Calculated properties

Al5IrTi (space group P4/mmm) by HISS => calculated band gap Eg 0.00 eV
Al3Cu (space group C2/m) by SCAN => calculated band gap Eg 0.00 eV